DFT results

At the PBEsol ΔSCF on HSE06 geometries level, an In atom (bonded to 5 O at 2.05 to 2.26 Å; 2.8 Å from the defect's centre; 2.4 Å into the amorphous In2O3 from the interface) at an O vacancy with added NH (charge +4; 1.3 Å into the amorphous In2O3 from the interface) in a stack of amorphous HfO2 on amorphous In2O3 (remark: atoms' shifts narrowly missed their lab check; one small model of the interface; includes a wider rearrangement of the stack; atoms move off their sites; the passivant doesn't stay bonded at the defect) shows an In 3d BE shift vs. the same atom without the defect of 0.58 eV, an initial-state In 3d binding energy shift relative to the same atom in the defect-free structure of 0.70 eV and a final-state contribution to the In 3d core-level shift relative to the same atom without the defect of -0.12 eV. At the r2SCAN ΔSCF on r2SCAN+rVV10 geometries level, a surface Hf atom (bonded to 5 O, and to S of the adsorbate; 0.8 Å below the adsorbate-free surface's top heavy atom) beside intact adsorbed EtSH on clean (001)-oriented monoclinic HfO2 surface (0.95 nm⁻² coverage) (remark: its lab check passed, but had no case like this; the surface is metastable, as it has a lower form; at best metastable, as a reacted form is lower; less sure for a transition metal in a compound) shows a Hf 4f7/2 BE shift from the substrate signal of -0.07 eV, a Hf 4f7/2 initial-state shift vs. the substrate line of -0.12 eV and a final-state (screening) contribution to the Hf 4f7/2 binding energy shift from the substrate line of 0.05 eV. At the HSE06 level, interstitial O near the interface of amorphous SiO2 on amorphous InGaZnO4 (0.4 Å into the amorphous InGaZnO4 from interface 2, bonded to 1 O + 1 Si at charge +1, bonded to 1 Si + 1 Zn at charge -2) (remark: one site in one model; a metastable level; the defect moves or rebonds away from this site; not converged with the cell's size; this method missed its lab check; includes rebonding) shows an optical (vertical) transition level ε_opt(-1→-2) with respect to the valence band maximum of amorphous InGaZnO4 of 3.17 eV, a Franck-Condon relaxation energy in charge state -2 after the vertical transition from -1 of 1.75 eV, an optical (vertical) transition level ε_opt(-2→-1) with respect to the valence band maximum of amorphous InGaZnO4 of 0.28 eV, a Franck-Condon relaxation energy in charge state -1 after the vertical transition from -2 of 1.13 eV and an offset ΔQ of the potential energy minima in the configuration coordinate diagram, -1/-2 of 11.0 amu^½ Å. According to HSE06, Ir on Pt's site beside a vacancy of S in free-standing monolayer 1T-PtS2 has a thermodynamically stable charge state with the Fermi level at mid-gap of 0.00 e, an upper limit of the stable charge-state range of 1 e and a minimum stable defect charge q_min of -1 e. At the r2SCAN+rVV10 level, polar orthorhombic (Pca21) Hf0.5Zr0.5O2 with La on 12.5% of the cation sites and Ta on 12.5% of the cation sites (stress-free, one quasi-random Hf12Zr12La4Ta4O64 cell, uniform polarization reversal through the tetragonal structure) (remark: the polar phase is strongly distorted) shows a volume per cation site (TS) of 34.93 Å^3 and a calculated bandgap energy (at the transition state) of 4.22 eV. According to rev-vdW-DF2, N2O adsorbed on bare Pt(111) (coverage 0.94 per nm², reacted: split into N2 (on Pt) and O (on Pt), 1 N-O bond opened) (remark: the same calculation in r2SCAN+rVV10 missed its lab check; other products may be lower) has an E_ads for reactive adsorption from the gas phase (negative if exothermic) of -1.44 eV. According to harmonic transition-state theory on optB88-vdW//rev-vdW-DF2, the loss of one H atom from adsorbed CH3N(CH3)CH2CHN(CH3)CH3 to the Co(0001) surface, leaving CH3N(CH3)CHCHN(CH3)CH3* and H* (remark: the same calculation in rev-vdW-DF2 missed its lab check on barriers) has a log10 k_fwd (s⁻¹) at 200 °C of 8.3, a log10 k_fwd (s⁻¹) at 300 °C of 9.1, a log10 k_fwd (s⁻¹) at 400 °C of 9.7 and a log10(k_rev/s⁻¹) at 300 °C, per site at unit coverages of 6.5. At the PBE0-D3(BJ)//ωB97X-D3(BJ) level, gas-phase Re(OH)⁺ production via e⁻ + Re(OH)2 → Re(OH)⁺ + OH + 2e⁻ (remark: not checked against measurements; includes a large, rough spin-orbit shift; a ground state's spin is unsure) shows an E_th (thermochemical, 0 K) of 12.10 eV. According to LAK + Boltzmann transport, H-adsorbed Ru2Al3(110) surface in the Os2Al3 structure, 1 H atom per cell (slab supercell with a 155 Å² surface area per side) (remark: the same calculation in r2SCAN missed its lab check on pure metals) has a 1 − p, with p the Fuchs specularity parameter (0 for specular reflection) of 0.559, a ⟨Δρ·d⟩ per surface, average over current directions, thick film of 28.66 μΩ cm nm, a (ρ − ρ_bulk)·d per surface of a thick film, current parallel to [1-10] of 19.03 μΩ cm nm, a (ρ − ρ_bulk)·d per surface of a thick film, current parallel to [001] of 38.31 μΩ cm nm, a non-specular (diffuse) scattering cross section per defect of 23.6 Å² and a rise in ρd above the clean-surface value, normalised to one defect per nm² of 12.08 μΩ cm nm. At the B2GP-PLYP-D3(BJ)//ωB97X-D3(BJ) level, gaseous MoCl2(NCMe)2 (name: bis(acetonitrile)dichloromolybdenum) (remark: not checked against measurements; a ground state's spin is unsure; the ion is at best metastable) shows an electron affinity (adiabatic) of 0.45 eV and a vertical detachment energy of the anion of 0.52 eV. At the transition-state theory on rev-vdW-DF2//r2SCAN+rVV10 level, MoO2Cl2 adsorbed on a full inhibitor layer of acetylacetone (enol) (bound by Hacac + OH* → C5H7O2* + H2O; 2.0 per nm²), less one molecule per cell, on OH-terminated amorphous TiO2 (4.1 OH nm⁻²) (slab cell with a surface area of 1.46 nm²) (remark: not checked against measurements; a better pose may have been missed; one patch of a glass that a learned potential made; with estimated vibrations) shows an Arrhenius E_a for molecular desorption at 400 °C of 0.88 eV, a decadic logarithm of the molecular desorption rate constant in s⁻¹ at 250 °C of 8.6, a decadic logarithm of the molecular desorption rate constant in s⁻¹ at 400 °C of 10.6 and a decadic logarithm of the molecular desorption rate constant in s⁻¹ at 550 °C of 11.7. At the ωB97M-V//ωB97X-D3(BJ) level, gaseous TeCl2 (name: tellurium dichloride) shows a weight of Te-centered 5p orbitals in the relaxed anion's excess-electron orbital of 83 %, a weight of Cl-centered 3p orbitals in the relaxed anion's excess-electron orbital of 17 % and an rms radius of the anion orbital holding the extra electron after geometry relaxation of 1.9 Å. At the r2SCAN+rVV10 level, Zr(NMe2)4 adsorbed on bare Rh(111) (coverage 1.01 per nm², intact) (remark: this method missed its lab check) shows an adsorbate binding energy E_b (more negative = stronger binding) of -4.21 eV. At the r2SCAN level, an O atom (neighbours Ga at 1.85 Å (which has 5 O), In at 2.10 Å (5 O), In at 2.15 Å (6 O), Zn at 2.38 Å (5 O)) in amorphous InGaZnO_x (In/Ga/Zn molar ratio 1/1/2) (pristine structure from quench run 5) (remark: not checked against measurements; a learned potential made the glass) shows an initial-state oxygen 1s core-electron binding energy minus its mean value in the film without defects of -0.15 eV. According to ωB97M-V//r2SCAN+rVV10, AlMe3 adsorbed on α-cristobalite SiO2(101) with 4.9 Cl per nm² (molecularly adsorbed at 0.61 per nm²) (remark: not checked against measurements; counts from the monomer, though the vapour can be largely dimers; at best metastable, as a reacted form is lower in r2SCAN+rVV10) has an adsorbate binding energy E_b (more negative = stronger binding) of -0.46 eV. At the rev-vdW-DF2 level, the reaction Ru(cymene)(tmm)* → Ru(cymene)* + tmm* on Ru(0001) precovered with 10.1 H per nm² (1.59 nm² cell, cymene: p-cymene, tmm: trimethylenemethane) (remark: this method missed its lab check on clean surfaces' barriers; the search may have missed a lower arrangement of the layer; the path may rise further; only an estimate, as no saddle converged) shows an E_TS − E_IS, with the adsorbed reactant as initial state of 0.05 eV. According to ωB97M-V//ωB97X-D3(BJ), the gas-phase protolysis Ir(C2H4)2Cp + CH3OH → Ir(C2H4)2(CH3O) + CpH (remark: this method missed its lab check on activation energies; the saddle lies below the separated products) has an activation enthalpy ΔH‡ at 298 K for the singlet pathway from isolated reactants of 127.4 kJ mol⁻¹. According to HSE06 on r2SCAN geometries, an O atom (bonded to 1 In and 3 Zn at 1.91 to 2.30 Å) in amorphous InGaZnO4 generated with a cooling rate of 270 K/ps (pristine structure from quench run 4) (remark: such values missed their lab check; a learned potential made the glass) has a ¹⁷O NMR quadrupolar coupling parameter C_Q of 3.67 MHz. According to ωB97M-V/C-PCM//B3LYP-D4, the breaking of the Si-Ge bond in a cluster model of SiGe, SiH3-GeH3, on reaction with F⁻ in the aqueous phase (with 3 extra explicit water molecules and 1 M etchant, via an associative route) (remark: this method missed its lab check; no saddle was found, so a constrained structure stands in for it) has a Gibbs energy of the third activated complex (Si-O bond forming) minus the summed Gibbs energies of the individual reactants at 25 °C of 53.9 kJ mol⁻¹. At the rev-vdW-DF2 level, CHCCHCHC* decomposition to CHCCH* and CHC* over the N-terminated (10-11) facet of epsilon-TaN (remark: this method missed its lab check; the barrier may be far too high, as the path may not begin at the reactant's lowest pose) shows an E_TS − E_IS, with the adsorbed reactant as initial state of 1.29 eV. At the PBEsol ΔSCF on r2SCAN+rVV10 geometries level, a Si atom (bonded to 3 H and N, and to 3 Mo of the surface) of intact adsorbed SiH3(NiPr2) on pristine Mo(110) (0.89 nm⁻² coverage) (remark: not checked against measurements; at best metastable, as a reacted form is lower) shows a Si 2p3/2 binding energy shift relative to Si bonded to 3 H and N in gas-phase SiH3(NiPr2), with the work function of the adsorbate-free surface added of -1.26 eV. At the LDA on r2SCAN+rVV10 geometries level, a short-circuited LaNiO3(001)/ZrO2(001)/LaNiO3(001) capacitor with a polar Pca2_1 film and LaO-terminated electrodes (8 cation planes thick, cubic perovskite LaNiO3 strained to fit the film, abrupt single-domain model, polarization counted from cubic fluorite) (remark: the same calculation in HSE06 missed its lab check; the electrode is strained by up to 5.7%; an electrode reconstructed) shows an electron barrier Φ_e at the interface with negative bound polarization charge of 2.45 eV, an electron Schottky barrier height with polarization pointing toward the interface of 2.14 eV, a hole barrier height for polarization directed away from the interface of 1.32 eV and a Schottky barrier for holes Φ_Bp (P toward the contact) of 1.62 eV. According to CCSD(T)//ωB97X-D3(BJ), the gas-phase dissociative electron attachment e⁻ + HOCl → OH⁻ + Cl (remark: not checked against measurements) has an E_th (thermochemical, 0 K) of 0.52 eV. At the HSE06 (partly with r2SCAN force constants) + T-matrix and Boltzmann transport level, the Mg(i) defect in Si (1E20 defects/cc, defect charge +2, free-carrier scattering off) (remark: the same calculation in r2SCAN missed its lab check on dopants that give free carriers) shows a phonon heat conductivity at a temperature of 200 K of 200 W/(m K), a phonon heat conductivity at a temperature of 400 K of 90.4 W/(m K) and a phonon heat conductivity at a temperature of 600 K of 59.6 W/(m K). At the PBEsol at r2SCAN's lattice level, C on O's site next to C on O's site in α-Al2O3 [R-3c] (charge -2, C1 symmetry, local vibrational mode: the highest of 2 found about its light atoms, shared by the defect's C and C) (remark: its lab check passed, but had no case like this) shows a vibrational frequency in the harmonic approximation of 991 1/cm. According to PBE0-D3(BJ)//ωB97X-D3(BJ), the gas-phase dissociation HtBu-amd → (CH3)3CNHC(CH2)NC(CH3)3 + H (parent molecule: N,N'-di-tert-butylacetamidine) (remark: not checked against measurements) has an energy required to break the bond at T = 0 K of 3.94 eV. At the r2SCAN level, CsCl-type NiAl(110) under a thin melt-quenched Ru layer (layer of 34 atoms per nm², mean of 2 samples, 93 Å² surface cell) (remark: a learned potential made the layer; the samples are probably one ordered structure) shows a mean Al-Ru nearest-neighbour distance for bonds between added atoms and the substrate of 2.79 Å and a mean Ni-Ru nearest-neighbour distance for bonds between added atoms and the substrate of 2.60 Å. According to r2SCAN+rVV10, pseudomorphic Ni/TaC(100) with a clean substrate surface (θ = 2 ML) has a WF of 4.59 eV, a shortest distance between the first layer and substrate C atoms of 1.88 Å, a mean Bader charge per first-layer atom of -0.01 e, a magnitude of the topmost atomic layer's Hirshfeld magnetic moment per atom (spin only) of 0.90 Bohr magnetons and a top-layer d-band center, ε_d − E_F of -1.64 eV. At the optB88-vdW//rev-vdW-DF2 level, the loss of one H atom from adsorbed CHNH to the Cu(111) surface, leaving CNH* and H* (remark: not checked against measurements) shows a reaction energy at infinite separation of the adsorbed species of 0.17 eV. At the r2SCAN+rVV10 level, the reaction O-H* + (O)2GaMe* → (O)3Ga* + CH4 (later ligand exchange; following O-H* + GaMe3 → O-GaMe2* + CH4 and then O-H* + O-GaMe2* → (O)2GaMe* + CH4; the grafted Ga is bonded to two O and two OH of the surface) on hydroxylated β-Ga2O3(010) with a terminal-OH coverage of 5.8 per nm² and a bridging-OH coverage of 5.8 per nm² (lateral cell area of 1.37 nm²) shows a ΔZPE‡ of -0.14 eV and a zero-point energy correction to the reaction energy to the separated products of -0.06 eV. According to PBEsol, random vacancies on the Ni sublattice of Ni2Si [Pnma] (Ni-site fraction 5%, overall site fraction 3.1/100) has a D_calc of 7.40 g/cm³ and a volume dilatation referred to a perfect lattice of as many sites (uncertain by no less than 0.5 percentage points) of -1.0 %. According to HSE06 on r2SCAN geometries, an O atom (bonded to 1 In and 3 Zn; 3.62 Å from the defect) at an O vacancy (charge 0; the missing O was bonded to 1 Ga and 3 Zn; nearest metals Zn at 1.5 Å, Ga at 1.6 Å, Zn at 2.2 Å, Zn at 2.6 Å and Zn at 2.8 Å) in amorphous InGaZnO_x (In/Ga/Zn molar ratio 1/1/4) (remark: such values missed their lab check; a learned potential made the glass; includes a lasting rearrangement of the glass) has a ¹⁷O NMR quadrupolar coupling parameter C_Q of -1.99 MHz.